Simulation summary

aqueous Si-O scission with F⁻ as the etching species (Si(OH)$_2$F-OSiH$_3$ cluster for SiO$_2$), 4 added explicit waters, c(etchant) = 1 mol/L, along the associative path by ωB97M-V/SMD//B3LYP-D4 (remark: this method missed its lab check) => electronic energy of the reactant complex relative to the separated reactants -64.9 kJ/mol, electronic energy of the first transition state relative to the separated reactants (Si-F forms) -56.5 kJ/mol, electronic energy of the intermediate relative to the separated reactants (adduct) -84.4 kJ/mol, electronic energy of the second transition state relative to the separated reactants (Si-O breaks) -14.4 kJ/mol, electronic energy of the product complex relative to the separated reactants -46.5 kJ/mol
HF attack on a Si(OH)$_2$F-OSi(OH)$_3$ cluster representing SiO$_2$ with Si–O bond rupture in aqueous medium, 1 further explicit water, etchant at 1 mol/L, associative path by ωB97M-V/SMD//B3LYP-D4 (remark: this method missed its lab check) => electronic energy of the reactant complex relative to the separated reactants -35.8 kJ/mol, electronic energy of the first transition state relative to the separated reactants (Si-F forms and H transfer) -13.1 kJ/mol, electronic energy of the first intermediate relative to the separated reactants (adduct) -35.7 kJ/mol, electronic energy of the second transition state relative to the separated reactants (H transfer) -35.8 kJ/mol, electronic energy of the second intermediate relative to the separated reactants (adduct) -43.5 kJ/mol, electronic energy of the third transition state relative to the separated reactants (2 H transfers) -4.8 kJ/mol
aqueous H$_2$O$_2$–F⁻ oxidation of the Si–Si bond of SiH(SiH$_3$)(OH)–SiH$_3$ as a molecular model of silicon, 3 additional explicit water molecules, 1 M preassociated etchant, stepwise oxidation by ωB97M-V/SMD//B3LYP-D4 (remark: this method missed its lab check) => electronic energy of the reactant complex relative to the separated reactants -46.8 kJ/mol, electronic energy of the first transition state relative to the separated reactants (Si-O forms and H transfer) 24.9 kJ/mol, electronic energy of the intermediate relative to the separated reactants (adduct) -4.5 kJ/mol, electronic energy of the second transition state relative to the separated reactants (Si-O forms, Si-Si breaks, O-O breaks and H transfer) 21.6 kJ/mol, electronic energy of the product complex relative to the separated reactants -572.1 kJ/mol
Ti-N scission by HF$_2$⁻ at an oxidized Ti nitride surface (aqueous, cluster model TiF$_3$-NH$_2$), 3 additional explicit waters, etchant concentration 1 mol/L, via initial coordination of the entering group to the metal by ωB97M-V/SMD//B3LYP-D4 (remark: this method missed its lab check; includes the metal's uptake of water; the metal may hold too few waters) => electronic energy of the reactant complex relative to the separated reactants -176.0 kJ/mol, electronic energy of the first transition state relative to the separated reactants (Ti-F forms) -136.9 kJ/mol, electronic energy of the intermediate relative to the separated reactants (with the bond whole and a new group other than water on the metal) -195.8 kJ/mol, electronic energy of the second transition state relative to the separated reactants (Ti-N breaks) -145.9 kJ/mol, electronic energy of the product complex relative to the separated reactants -234.0 kJ/mol
aqueous cleavage of the Si-O bond of Si(OH)-O at a bridgehead of the cage Si(OSiH2O)3SiH (a cluster model of SiO2) by water (helped by H3PO4), 3 added explicit waters, c(etchant) = 1 mol/L, along the associative path by ωB97M-V/SMD//B3LYP-D4 (remark: this method missed its lab check) => electronic energy of the reactant complex relative to the separated reactants -46.3 kJ/mol, electronic energy of the first transition state relative to the separated reactants (Si-O forms and H transfer) 12.8 kJ/mol, electronic energy of the intermediate relative to the separated reactants (adduct) 1.5 kJ/mol, electronic energy of the second transition state relative to the separated reactants (Si-O breaks and H transfer) 15.8 kJ/mol, electronic energy of the product complex relative to the separated reactants -37.1 kJ/mol
H$_3$O⁺-promoted hydrolysis of the Si–F bond of Si(OH)$_3$-F in aqueous acid, without additional explicit water molecules, etchant 1 mol L⁻¹, associative route by ωB97M-V/SMD//B3LYP-D4 (remark: this method missed its lab check; with so few waters the separated reactants lie too high, so the etchant seems too reactive) => electronic energy of the reactant complex relative to the separated reactants -33.3 kJ/mol, electronic energy of the first transition state relative to the separated reactants (Si-O forms and H transfer) 14.4 kJ/mol, electronic energy of the intermediate relative to the separated reactants (adduct) -19.6 kJ/mol, electronic energy of the second transition state relative to the separated reactants (Si-F breaks and H transfer) 106.8 kJ/mol, electronic energy of the product complex relative to the separated reactants 52.2 kJ/mol
rupture of the silicon–carbon bond of the low-k organosilicate model compound Si(OH)$_3$-CH$_3$ by the HF$_2$⁻ anion in an aqueous medium, 1 further explicit water, etchant at 1 mol/L, associative path by ωB97M-V/SMD//B3LYP-D4 (remark: this method missed its lab check; with so few waters the separated reactants lie too high, so the etchant seems too reactive) => electronic energy of the reactant complex relative to the separated reactants -53.7 kJ/mol, electronic energy of the first transition state relative to the separated reactants (Si-F forms) 0.2 kJ/mol, electronic energy of the intermediate relative to the separated reactants (adduct) -17.8 kJ/mol, electronic energy of the second transition state relative to the separated reactants (Si-C breaks and H transfer) 93.1 kJ/mol, electronic energy of the product complex relative to the separated reactants -134.4 kJ/mol
the aqueous cleavage of the Si-Si bond of SiH(SiH3)2-SiH3 (a cluster model of silicon) by water, 6 further explicit waters, in pure water, associative path by ωB97M-V/SMD//B3LYP-D4 (remark: this method missed its lab check) => electronic energy of the reactant complex relative to the separated reactants -24.9 kJ/mol, electronic energy of the first transition state relative to the separated reactants (Si-O forms and 2 H transfers) 61.5 kJ/mol, electronic energy of the intermediate relative to the separated reactants (adduct) 56.9 kJ/mol, electronic energy of the second transition state relative to the separated reactants (Si-Si breaks and H transfer) 87.3 kJ/mol, electronic energy of the product complex relative to the separated reactants -68.6 kJ/mol
the aqueous cleavage of the Si-Si bond of SiH(SiH3)(OH)-SiH3 (a cluster model of silicon) by NH2O⁻, 3 further explicit waters, etchant at 1 mol/L, associative path by ωB97M-V/SMD//B3LYP-D4 (remark: this method missed its lab check) => electronic energy of the reactant complex relative to the separated reactants -82.2 kJ/mol, electronic energy of the first transition state relative to the separated reactants (Si-O forms and H transfer) -58.6 kJ/mol, electronic energy of the first intermediate relative to the separated reactants (adduct) -76.0 kJ/mol, electronic energy of the second transition state relative to the separated reactants (Si-Si breaks) -52.8 kJ/mol, electronic energy of the second intermediate relative to the separated reactants (with the bond broken and a new group on the center) -64.0 kJ/mol, electronic energy of the third transition state relative to the separated reactants (H transfer) -53.9 kJ/mol
aqueous cleavage of the Si-O bond of Si-OH at a corner of the cube Si8O12, whose other corners bear H (a cluster model of SiO2) by OH⁻, 3 added explicit waters, c(etchant) = 1 mol/L, along the associative path by ωB97M-V/SMD//B3LYP-D4 (remark: this method missed its lab check) => electronic energy of the reactant complex relative to the separated reactants -91.3 kJ/mol, electronic energy of the first transition state relative to the separated reactants (Si-O forms and H transfer) -26.5 kJ/mol, electronic energy of the intermediate relative to the separated reactants (adduct) -74.6 kJ/mol, electronic energy of the second transition state relative to the separated reactants (Si-O breaks and H transfer) -25.6 kJ/mol, electronic energy of the product complex relative to the separated reactants -91.7 kJ/mol
the aqueous cleavage of the Ge-N bond of GeF3-NHGe(OH)3 (a cluster model of the oxidised surface of a nitride of Ge) by HCl, 3 further explicit waters, etchant at 1 mol/L, its parts already together, associative path by ωB97M-V/SMD//B3LYP-D4 (remark: this method missed its lab check) => electronic energy of the reactant complex relative to the separated reactants -52.2 kJ/mol, electronic energy of the first transition state relative to the separated reactants (Ge-Cl forms) -49.7 kJ/mol, electronic energy of the first intermediate relative to the separated reactants (adduct) -92.6 kJ/mol, electronic energy of the second transition state relative to the separated reactants (H transfer) -80.2 kJ/mol, electronic energy of the second intermediate relative to the separated reactants (adduct) -100.8 kJ/mol, electronic energy of the third transition state relative to the separated reactants (Ge-O forms) -89.2 kJ/mol
HF attack on a TaO(OH)$_2$-OTaO(OH)$_2$ cluster representing Ta$_2$O$_5$ with Ta–O bond rupture in aqueous medium, 4 additional explicit waters, etchant concentration 1 mol/L, via initial coordination of the entering group to the metal by ωB97M-V/SMD//B3LYP-D4 (remark: this method missed its lab check; includes the metal's uptake of water; the metal may hold too few waters; forms with a further bridge, which can be much lower, were left out) => electronic energy of the reactant complex relative to the separated reactants -168.6 kJ/mol, electronic energy of the first transition state relative to the separated reactants (Ta-F forms and H transfer) -127.6 kJ/mol, electronic energy of the first intermediate relative to the separated reactants (with the bond whole and a new group other than water on the metal) -213.4 kJ/mol, electronic energy of the second transition state relative to the separated reactants (2 H transfers) -145.3 kJ/mol, electronic energy of the second intermediate relative to the separated reactants (with the bond whole and a new group other than water on the metal) -194.7 kJ/mol, electronic energy of the product complex relative to the separated reactants -175.4 kJ/mol
the aqueous cleavage of the Al-Sb bond of AlCl2(H2O)-SbH2 (a cluster model of AlSb) by HBr, 3 further explicit waters, etchant at 1 mol/L, its parts already together, direct path with no adduct by ωB97M-V/SMD//B3LYP-D4 (remark: this method missed its lab check; includes the metal's uptake of water; the metal may hold too few waters) => electronic energy of the reactant complex relative to the separated reactants -46.0 kJ/mol, electronic energy of the first transition state relative to the separated reactants (H transfer) 3.5 kJ/mol, electronic energy of the intermediate relative to the separated reactants (with the bond whole and no new group other than water on the metal) -117.8 kJ/mol, electronic energy of the second transition state relative to the separated reactants (Al-Br forms and Al-Sb breaks) -66.6 kJ/mol, electronic energy of the product complex relative to the separated reactants -108.2 kJ/mol
attack of the HO$_2$⁻ anion on the Si-N bond of the silicon nitride model cluster Si(NH$_2$)(OH)$_2$-NHSiH$_3$ in aqueous solution, cleaving it with the O-O bond of the anion preserved, 3 added explicit waters, c(etchant) = 1 mol/L, along the associative path by ωB97M-V/SMD//B3LYP-D4 (remark: this method missed its lab check) => electronic energy of the reactant complex relative to the separated reactants -68.9 kJ/mol, electronic energy of the first transition state relative to the separated reactants (Si-O forms) -33.2 kJ/mol, electronic energy of the first intermediate relative to the separated reactants (adduct) -65.0 kJ/mol, electronic energy of the second transition state relative to the separated reactants (H transfer) -29.9 kJ/mol, electronic energy of the second intermediate relative to the separated reactants (adduct) -45.8 kJ/mol, electronic energy of the third transition state relative to the separated reactants (Si-N breaks) -33.5 kJ/mol
cleavage of the Si–N bond by aqueous HF$_2$⁻ in the SiF$_3$-NHBH$_2$ cluster model of SiBN, 3 added explicit waters, c(etchant) = 1 mol/L, along the associative path by ωB97M-V/SMD//B3LYP-D4 (remark: this method missed its lab check) => electronic energy of the reactant complex relative to the separated reactants -31.5 kJ/mol, electronic energy of the first intermediate relative to the separated reactants (adduct) -89.4 kJ/mol, electronic energy of the second transition state relative to the separated reactants (H transfer) -27.1 kJ/mol, electronic energy of the second intermediate relative to the separated reactants (adduct) -38.3 kJ/mol, electronic energy of the third transition state relative to the separated reactants (Si-O forms and Si-N breaks) -34.7 kJ/mol, electronic energy of the product complex relative to the separated reactants -173.3 kJ/mol
HF attack on a GeH$_2$F-SiH$_3$ cluster representing SiGe with Ge–Si bond rupture in aqueous medium, microsolvated by 3 additional H2O, c(etchant) = 1 mol/L, direct path without an adduct by ωB97M-V/SMD//B3LYP-D4 (remark: this method missed its lab check) => electronic energy of the reactant complex relative to the separated reactants -26.1 kJ/mol, electronic energy of the transition state relative to the separated reactants (Ge-F forms, Ge-Si breaks and 3 H transfers) 120.2 kJ/mol, electronic energy of the product complex relative to the separated reactants -53.9 kJ/mol